the gas-phase reaction SnCl3(NHEt) → SnHCl3 + HN=CHMe
functional: PBE0-D3(BJ)
remark: not checked against measurements
reaction enthalpy at 298 K: 102.7 kJ mol⁻¹
entropy change of the reaction at 298 K and 1 bar: 162 J/(mol K)

gas-phase reaction SiHCl3 → SiCl3 + H
functional: r2SCAN-D4//PBE0-D3(BJ)
remark: not checked against measurements
reaction enthalpy at 298 K: 363.4 kJ mol⁻¹

the gas-phase ligand exchange WBr5 + Si2H6 → WHBr4 + SiH3SiH2Br
functional: PBE0-D3(BJ)//ωB97X-D3(BJ)
remark: not checked against measurements; strong spin-orbit coupling is left out
enthalpy of reaction at 298 K: -8.2 kJ mol⁻¹

the gas-phase reaction HfCl4 → HfCl3 + Cl
functional: RPBE//PBE0-D3(BJ)
remark: not checked against measurements
reaction enthalpy at 298 K: 473.9 kJ mol⁻¹

the gas-phase reaction Mo(O)Et4 → Mo(O)HEt3 + C2H4
functional: ωB97M-V//PBE0-D3(BJ)
remark: not checked against measurements
reaction enthalpy at 298 K: 64.5 kJ mol⁻¹
Gibbs free energy change of the reaction at 298 K and 1 bar: 18 kJ mol⁻¹
Gibbs free energy change of the reaction at 500 K and 1 bar: -14 kJ mol⁻¹
Gibbs free energy change of the reaction at 700 K and 1 bar: -45 kJ mol⁻¹

gas-phase protolysis Pt(MeCp)(CH3)3 + HCOOH → Pt(HCOO)(CH3)3 + MeCpH, MeCpH: 1-methylcyclopentadiene
functional: PW6B95-D3(BJ)//ωB97X-D3(BJ)
remark: the same calculation in ωB97M-V missed its lab check on transition metals' reaction enthalpies
enthalpy of reaction at 298 K: 52.8 kJ mol⁻¹

gas-phase reaction Al(hfac)I2 → Al(hfac)I + I, hfac: hexafluoroacetylacetonate
functional: optB88-vdW//PBE0-D3(BJ)
remark: not checked against measurements
reaction enthalpy at 298 K: 271.7 kJ mol⁻¹

the gas-phase reaction cyclo[CH2CH2CH2CH2CH2CH2CHCH] → cyclo[CH2CH2CH2CHCHCH2CHCH] + H2
functional: rev-vdW-DF2//PBE0-D3(BJ)
remark: not checked against measurements
reaction enthalpy at 298 K: 96.1 kJ mol⁻¹

gas-phase reaction La(NEt2)3 + H2O → La(NEt2)2(OH) + HNEt2
functional: ωB97M(2)//PBE0-D3(BJ)
remark: not checked against measurements
reaction enthalpy at 298 K: -71.2 kJ mol⁻¹

gas-phase reaction CH3C(CH2)NC(CH3)NC(CH3)CH3 → CH3C(CH2)NCNC(CH3)CH3 + CH3
functional: PBE0-D3(BJ)
remark: not checked against measurements
reaction enthalpy at 298 K: 322.8 kJ mol⁻¹
Δ_rS(298 K, 1 bar): 184 J/(mol K)

gas-phase reaction Hf(MeCp)2Me(OMe) + H2O → Hf(MeCp)2(OH)(OMe) + CH4
functional: ωB97M-V//PBE0-D3(BJ)
remark: not checked against measurements
reaction enthalpy at 298 K: -143.6 kJ mol⁻¹
Gibbs free energy change of the reaction at 298 K and 1 bar: -141 kJ mol⁻¹
Gibbs free energy change of the reaction at 500 K and 1 bar: -139 kJ mol⁻¹
Gibbs free energy change of the reaction at 700 K and 1 bar: -136 kJ mol⁻¹

gas-phase reaction Ru(acac)3 + H2 → RuH(acac)2 + Hacac, acac: acetylacetonato
functional: ωB97M(2)//PBE0-D3(BJ)
remark: not checked against measurements
reaction enthalpy at 298 K: 117.3 kJ mol⁻¹

the gas-phase protolysis TaCl5 + CH3OH → Ta(CH3O)Cl4 + HCl
functional: PBE0-D3(BJ)//ωB97X-D3(BJ)
remark: the same calculation in ωB97M-V missed its lab check on transition metals' reaction enthalpies
enthalpy of reaction at 298 K: -31.3 kJ mol⁻¹

homogeneous gas-phase protolytic reaction between MoF6 and HI producing MoF5I and HF
functional: ωB97M-V//ωB97X-D3(BJ)
remark: this method missed its lab check on transition metals' reaction enthalpies
enthalpy of reaction at 298 K: 52.2 kJ mol⁻¹
Gibbs free energy of reaction at 100 °C and 1 bar: 47.7 kJ mol⁻¹
Gibbs free energy of reaction at 200 °C and 1 bar: 46.8 kJ mol⁻¹
Gibbs free energy of reaction at 300 °C and 1 bar: 45.9 kJ mol⁻¹
Gibbs free energy of reaction at 400 °C and 1 bar: 45.0 kJ mol⁻¹

gas-phase reaction Al(CH3CH(CH3)O)(CH3)2 → AlH(CH3)2 + CH3C(CH3)O
functional: r2SCAN+rVV10//PBE0-D3(BJ)
remark: the same calculation in ωB97M-V missed its lab check
reaction enthalpy at 298 K: 192.9 kJ mol⁻¹

gas-phase CH3CH2I activation by RhCl(CO) through oxidative addition to yield Rh(C2H5)ClI(CO)
functional: PW6B95-D3(BJ)//ωB97X-D3(BJ)
remark: the same calculation in ωB97M-V missed its lab check on transition metals' reaction enthalpies
enthalpy of reaction at 298 K: -162.7 kJ mol⁻¹